1. initially unpassivated rhodium (111) surface with iodine adsorbed to an areal density of 1.3 atoms/nm², 0.75 nm² cell: r²SCAN+rVV10 (remark: its electronic state is in doubt; r2SCAN+rVV10's magnetism here may be an artefact) avg. Bader partial charge prior to modification, surface Rh binding 1 added I -0.05 e, avg. Bader partial charge, surface Rh carrying 1 added I, after modification -0.02 e, average initial length of the Rh–Rh back bonds left unbroken by the modification, for surface Rh atoms that bond to 1 added I 2.668 Å, mean d(Rh–Rh) of intact back bonds, post-modification, surface Rh with 1 added I 2.695 Å
2. theta-aluminum oxide, Mg_Al–Hᵢ center, charge -1, spin 1/2, on the Al site with 6 O at a mean 1.93 Å, about C1 symmetry, nucleus: O with 3 Al at 1.79 to 1.95 Å and 1 Mg at 2.07 Å, 2.3 Å from the atom with the most spin: PBEsol on HSE06 geometries (remark: this charge is never the stable one) ¹⁷O hyperfine coupling (Axx + Ayy + Azz)/3 -30.7 MHz, anisotropic part b of the ¹⁷O hyperfine interaction (A∥ = a_iso + 2b) -5.63 MHz, ¹⁷O NQCC 2.23 MHz, Voronoi atomic spin population ρ 0.035 electrons
3. Ir(hfac)(CO)2 adsorbed on Ir(111) precovered with 15.5 Zn per nm², 1.61 nm² cell, hfac: hexafluoroacetylacetonate: rev-vdW-DF2 (remark: this method missed its lab check on clean surfaces) E_ads (negative if bound) -1.10 eV
4. amorphous In-Ga-Zn oxide (In:Ga:Zn = 3:1:2), Zn atom (bonded to 5 O; 3.65 Å from the defect) at an O vacancy with one H 2.8 Å away (charge -1; as H on metal; the missing O was bonded to 2 In, 1 Ga and 1 Zn; the metals nearest to the vacant site are In at 1.5 Å, In at 2.1 Å, Zn at 2.2 Å, Ga at 2.2 Å and Ga at 3.4 Å): HSE06 on r²SCAN geometries (remark: such values missed their lab check; a learned potential made the glass; metals trap two of the electrons, and in HSE06 such forms are almost never as stable as charge +1) ⁶⁷Zn quadrupolar coupling constant C_Q -27.2 MHz
5. single copper atom on the (100) face of niobium: r²SCAN+rVV10 (remark: this method missed its lab check on barriers) minimum activation energy for surface diffusion by hopping 0.725 eV, adatom–substrate atom exchange barrier 1.012 eV
6. a-In-Zn-O (cation ratio In:Zn = 1:5), O atom (bonded to 4 Zn; 2.65 Å from the defect) at interstitial H (charge -1; as a hydroxyl; nearest metals Zn at 2.4 Å, Zn at 2.4 Å, Zn at 2.6 Å, Zn at 2.8 Å and In at 2.9 Å): r2SCAN (remark: such values missed their lab check; a learned potential made the glass; it may ionize in a larger cell; metals trap two of the electrons, and in HSE06 such forms are almost never as stable as charge +1) C_Q (e²qQ/h) of ¹⁷O -3.33 MHz, quadrupole asymmetry parameter η 0.65
7. 3C-SiC (space group F-43m), interstitial Si, net spin 1 μB at charge +3 and 2 μB at charge +2: HISS (remark: the spin is unsure; depends on the cell's size; this method missed its lab check) transition level ε(3+/2+) measured from the VBM 2.22 eV, transition level ε(3+/2+) measured down from the CBM 0.53 eV
8. ordered Hf₀.₅Zr₀.₅O₂ (space group Pc), Si_Hf, net spin 1 μB at charge -1 and 0 μB at charge -2: HSE06 (remark: such energies were too low in their lab check) vertical photoionisation energy for electron release from charge state -2 1.99 eV
9. Al₃Ru₂ (space group I4/mmm), Pd_Al, the lowest of the inequivalent sites: PBEsol on r²SCAN geometries (remark: not checked against measurements) solution energy of Pd relative to bulk Pd and bulk Al 1.53 eV
10. monoclinic ZrO2 (space group P21/c), Si on Zr's site next to Ti on Zr's site, charge +1, spin 1/2, about C1 symmetry, nucleus: Zr with 7 O at 2.04 to 2.28 Å, 2.18 Å from the atom with the most spin: PBEsol on HSE06 geometries (remark: a lower, rearranged state exists) quadrupole interaction constant eQV_zz/h for zirconium-91 -30.8 MHz, Voronoi atomic spin population ρ -0.001 electrons
11. gallium(III) nitride, Rh_Ga, charge -1, spin 3/2, about C3v symmetry: DD-PBE0 on HSE06 geometries N↑ − N↓ summed over all Ga atoms 0.13 electrons, N↑ − N↓ summed over all N atoms 0.80 electrons, N↑ − N↓ summed over all Rh atoms 2.07 electrons
12. gaseous BO, name: boron monoxide: binary-encounter-Bethe (BEB) theory on G0W0 levels//ωB97X-D3(BJ) (remark: not checked against measurements) total electron-impact ionization cross section at 15 eV 0.155 Å², total electron-impact ionization cross section at 20 eV 0.874 Å², total electron-impact ionization cross section at 30 eV 1.92 Å², total electron-impact ionization cross section at 50 eV 2.87 Å², total electron-impact ionization cross section at 70 eV 3.16 Å², total electron-impact ionization cross section at 100 eV 3.19 Å²
13. rhodium aluminide (space group Pm3̄m), vacancy-mediated migration of ruthenium, on Rh's site, paired with a vacancy of Rh: r2SCAN Bader atomic charge of ruthenium in the transition-state configuration -1.74 e, Ru magnetic moment at the saddle point 0 μ_B, relaxation volume ΔV_rel at the transition state 1.7 Å^3, minimum Ru-Al distance at the transition state 2.33 Å
14. Ru(10-10) with 1.1 Cl per nm² on its terrace, etch step *RuCl2 + *Cl → RuCl3(g) (the Ru is an adatom, and takes Cl from the terrace), 0.92 nm² cell: transition-state theory on RPBE//r²SCAN+rVV10 (remark: not checked against measurements; its electronic state is in doubt; r2SCAN+rVV10's magnetism here may be an artefact; the products lie above the transition state) log10 of the rate constant for crossing the barrier (in s⁻¹) at 25 °C 5.3, log10 of the rate constant for crossing the barrier (in s⁻¹) at 250 °C 8.5, log10 of the rate constant for crossing the barrier (in s⁻¹) at 600 °C 10.2
15. a free-standing (101) film of 6 cation layers cut from tetragonal (P42/nmc) HfO2, indexed on a 3.6 × 3.6 × 5.2 Å cell, with 2 H2O taken up on each face, doped with 2 Y for Hf and 1 O vacancy per 45 Å² cell, dopants in the outermost cation layer at the face with the lower vacuum level before doping: r²SCAN+rVV10 (remark: not checked against measurements; includes the doped film's leaving its phase; sensitive to the arrangement of H) average change in bond vectors upon doping, cation layer 1 counted from the side whose vacuum level is higher before doping 0.08 Å, average change in bond vectors upon doping, cation layer 2 counted from the side whose vacuum level is higher before doping 0.19 Å, average change in bond vectors upon doping, cation layer 3 counted from the side whose vacuum level is higher before doping 0.36 Å, average change in bond vectors upon doping, cation layer 4 counted from the side whose vacuum level is higher before doping 0.47 Å, average change in bond vectors upon doping, cation layer 5 counted from the side whose vacuum level is higher before doping 0.50 Å, average change in bond vectors upon doping, cation layer 6 counted from the side whose vacuum level is higher before doping 0.51 Å
16. Ni(iPr-amd)2 adsorbed on Ni/Si-terminated NiSi(111) precovered with 3.9 CH3 per nm², 1.54 nm² cell, iPr-amd: N,N'-diisopropylacetamidinate: r²SCAN+rVV10//rev-vdW-DF2 (remark: the same calculation in rev-vdW-DF2 missed its lab check on clean surfaces; an adsorbed state may be short-lived; it binds differently on the clean surface) adsorption energy relative to that on the clean surface (positive = destabilized) 2.71 eV
17. dangling bond of Si3≡Si• type near the Si(001)/HfO₂ interface, 0.7 Å into the Si from interface 2, the lower (001) face of Si against HfO2, total charge 0, reaction: Si-H + H2O → Si-OH + H2: HSE06 (remark: one path at one site in one model; an end point may not be fully relaxed; the path dips below its end; not checked against measurements) energy difference between final and initial states, E_f − Ei -0.74 eV
18. OH adsorbed on Si-terminated HfSi(210) (axes b < c < a): RPBE//rev-vdW-DF2 (remark: the same calculation in rev-vdW-DF2 missed its lab check) energy of formation from H₂O(g) and H₂(g) -0.97 eV
19. o-hafnia (space group Pca2₁), La_Hf–V_O center, charge 0, spin 1/2, on the O site with 3 Hf at a mean 2.10 Å, about C1 symmetry, nucleus: Hf with 7 O at 2.02 to 2.26 Å, 3.5 Å from the atom with the most spin: PBEsol on HSE06 geometries (remark: hardly checked against measurements for such a metal; the electron may be partly the host's own; the orbital term is left out, and may be large; the isotropic part lacks core polarization) isotropic hyperfine coupling constant of ¹⁷⁷Hf 26.0 MHz, axial part (A∥ − A_iso)/2 of the ¹⁷⁷Hf hyperfine tensor 0.78 MHz
20. gas-phase oxidative addition of CH₃CH₂I to RuH₂(PF₃)₃ to form RuH₂(C₂H₅)I(PF₃)₃: transition-state theory with Eckart tunneling on PW6B95-D3(BJ)//ωB97X-D3(BJ) (remark: the same calculation in ωB97M-V missed its lab check on rates; may be far slower at low pressure; backside and radical paths weren't searched) log10(k∞/cm³ molecule⁻¹ s⁻¹) at 100 °C -25.4, log10(k∞/cm³ molecule⁻¹ s⁻¹) at 200 °C -23.5, log10(k∞/cm³ molecule⁻¹ s⁻¹) at 300 °C -22.2, log10(k∞/cm³ molecule⁻¹ s⁻¹) at 400 °C -21.3
21. interface-adjacent O interstitial in the Al₂SiO₅/GaN(0001) heterostructure, 0.0 Å into the amorphous Al2SiO5 from interface 2, the N face, (000-1), of GaN against Al2SiO5, bonded to 1 Al + 3 Ga at charge +2, bonded to 1 Ga + 2 Si at charge -2: HSE06 (remark: one site in one model; the defect moves or rebonds away from this site; its depth differs with its charge) spin-only total magnetic moment of the supercell, charge state +2 0.00 μ_B, shortest bond distance from the O atom, to a neighbouring Ga, charge state +2 1.943 Å, q_IAO(O), charge state +2 -0.72 e
22. (0001) face of β-Si₃N₄ bearing 6.0 NH₂ and 6.0 NH per 100 Å², reaction N-H* + SiH3(NEt2) → N-SiH3* + HNEt2 (first ligand exchange), 1.50 nm² cell: HSE06-D3(BJ)//r²SCAN+rVV10 (remark: r2SCAN+rVV10 missed its lab check on barriers) activation energy Ea measured from the adsorbed state 1.23 eV, transition-state energy relative to the separated reactants 0.64 eV, reverse barrier height measured from the adsorbed product state 1.43 eV, overall kinetic barrier (largest E_later − E_earlier over all pairs of states, counting desorption) 1.23 eV
23. amorphous Ga-Zn oxide (Ga:Zn = 1:2), Ga atom (bonded to 4 O at 1.83 to 1.92 Å), defect-free, quenched sample 3: LAK on r²SCAN geometries (remark: such values missed their lab check; a learned potential made the glass) ⁷¹Ga quadrupole coupling C_Q (eQV_zz/h) 11.4 MHz
24. Mo-for-Co substitution at the coincidence-site-lattice interface of CoSi₂(111) (Si-terminated) and TaN(0001) (WC-type, Ta-terminated), one solute atom per 0.86 nm², matched at 7:12 surface cells, rotated by 10.9°, TaN strained by -2.2% and -2.2%: RPBE (remark: the same calculation in r2SCAN missed its lab check; an idealized interface, with no sites tried inside the TaN; the conductor would break within itself first) change in Griffith work of interfacial separation per solute atom (Rice-Wang, negative if embrittling), solute on the CoSi₂ fracture surface 0.97 eV
25. 6-atom Mg cluster on bare CoSi₂(111), ending in a Si-Co-Si trilayer, unreacted with the surface: RPBE (remark: the same calculation in r2SCAN+rVV10 missed its lab check; a larger cell may hold a lower, longer shape) energy of the heaped or upright form relative to the flat-lying form 0.11 eV
26. indium gallium zinc oxide (space group R3m), B_Ga, ordered model, neutral, 1e20 defects/cm³: HSE06 (partly with r²SCAN force constants) + T-matrix and Boltzmann transport (remark: the same calculation in r2SCAN missed its lab check; the real, disordered material conducts heat much less well) average defect scattering rate of 1.5 THz phonons from mass contrast alone 0.32 ns⁻¹, average defect scattering rate of 3 THz phonons from mass contrast alone 1.0 ns⁻¹, average defect scattering rate of 4 THz phonons from mass contrast alone 3.5 ns⁻¹
27. the aqueous oxidation of the Ge-Ge bond of Ge(GeH3)(OH)F-GeH3 (a cluster model of germanium) by H2O2, 3 further explicit waters, etchant at 1 mol/L, multistep oxidation: PBE0-D3(BJ)/SMD//B3LYP-D4 (remark: this method missed its lab check) relative Gibbs energy of the pre-reactive complex (25 °C, separated reactants as zero) 14.5 kJ mol⁻¹, first transition-state Gibbs energy referenced to infinitely separated reactants (germanium–oxygen bond formation and 2 hydrogen transfers, 25 °C) 61.2 kJ mol⁻¹, ΔG of the adduct intermediate with respect to the separate reactants at 25 °C 62.2 kJ mol⁻¹, ΔG‡ of TS2 measured from the separated reactants at 25 °C (Ge–O formation with Ge–Ge and O–O scission) 104.6 kJ mol⁻¹, ΔG of the product complex vs. separated reactants (25 °C) -348.3 kJ mol⁻¹
28. additional B atom in a-W₂N, mean over cells, without zero-point energy: r2SCAN (remark: not checked against measurements; the glass itself settled at a site, which makes this unsure; a most stable site has a host atom moved to another place, and a lower one may have been missed; a cell of the glass isn't fully settled; the settled glass's own saddles weren't calculated, which makes the barrier unsure; for H in metallic glasses such barriers are mostly above the measured ones; a learned potential made the glass) activation barrier for diffusion 3.11 eV
29. NH₃-facilitated splitting of the Si–N linkage of Si(NH₂)(OH)₂-NH₂ (a molecular model of silicon nitride) by water in aqueous media, 3 further explicit waters, etchant at 1 mol/L, associative path: ωB97M-V/SMD//B3LYP-D4 (remark: this method missed its lab check) relative Gibbs energy of the pre-reactive complex (25 °C, separated reactants as zero) 22.9 kJ mol⁻¹, Gibbs free energy difference ΔG at 25 °C of transition state 1 (Si-O formation accompanied by H transfer) with respect to the sum of the isolated reactants 51.5 kJ mol⁻¹, Gibbs free energy of the first intermediate (adduct) relative to the separated reactants at 25 °C 20.6 kJ mol⁻¹, second-intermediate free energy referenced to the free reactants (adduct, 25 °C) -1.0 kJ mol⁻¹, ΔG(TS3, Si–N cleavage) vs. separated reactants at 25 °C 7.7 kJ mol⁻¹, ΔG of the product complex vs. separated reactants (25 °C) -36.4 kJ mol⁻¹
30. a single Cu adatom at an A step (with a square microfacet) of Au(111): transition-state theory on PBEsol with r²SCAN+rVV10's prefactor (remark: the same calculation in r2SCAN+rVV10 missed its lab check on barriers) per-path rate constant for adatom hopping on the terrace at 25 °C 1.8e+10 s⁻¹, per-path rate constant for adatom hopping on the terrace at 100 °C 4.9e+10 s⁻¹
31. amorphous phase of In-Ga-Zn-O with 4:1:1 cation stoichiometry, O atom (of a hydroxyl; neighbours In at 2.21 Å (which has 5 O), In at 2.39 Å (5 O), In at 2.41 Å (5 O); H at 0.968 Å; 0.97 Å from the defect) at interstitial H (charge -1; as a hydroxyl; nearest metals In at 2.6 Å, In at 2.7 Å, In at 2.7 Å, In at 2.7 Å and In at 2.7 Å): r²SCAN ΔSCF (remark: a learned potential made the glass; the structure isn't a minimum in HSE06; it may ionize in a larger cell; metals trap two of the electrons, and in HSE06 such forms are almost never as stable as charge +1; without the cell's charged background, about 0.2 eV higher per unit of positive charge) XPS chemical shift ΔEb of the O 1s level relative to its mean in the defect-free film 1.31 eV
32. clean (101) face of TiO₂ in the anatase structure, C atom (in C2H6N; bonded to 3 H and N; one of 2 alike) of the adsorbed product of the step Ta(NMe2)5 → Ta(NMe2)4* + NMe2*, coverage 0.86 per nm²: r²SCAN ΔSCF on r²SCAN+rVV10 geometries (remark: its lab check passed, but had no case like this; the product may have lower forms) C 1s binding energy (referenced to the vacuum level of the adsorbate-free surface, calibrated to one measured line) 290.62 eV